## Al6 O16 Si1 Zn5 in P2/m
HSE06 results
volume: 10 Å³ per atom

## F8 I1 Y1 in P1̄
r²SCAN+rVV10 results
volume: 14 Å³ per atom

## Sr2ZnI6 in P-1
r2SCAN results
volume: 43 Å³ per atom

## half-Heusler TiIrSb in F-43m
r2SCAN results
volume: 19 Å³ per atom

## O12 Sc2 Si3 Sr3 in Ia3̄d
r2SCAN results
volume: 12 Å³ per atom

## Y2Co2Se5 in P-4m2
r²SCAN+rVV10 results
volume: 23 Å³ per atom

## Mn1 Se2 Zn1 in Pmn2₁
HSE06 results
volume: 24 Å³ per atom

## Cu7 La1 O12 in Im3̄
r²SCAN+U results
volume: 10 Å³ per atom